compound, symmetry, functional, mean density of states in a window of roughly ±0.4 eV centred on E_F [states/eV per atom]
AlIn₇N₃Sb₅, "P3m1, #156", DFT (PBEsol), 0.237
Mo₂O₇TeVW, "Cm, #8", r2SCAN+rVV10, 0.152